crystal, symmetry, functional, volume [A^3/atom]
PbPt₂Te₃, P3̄m1, rev-vdW-DF2, 26.1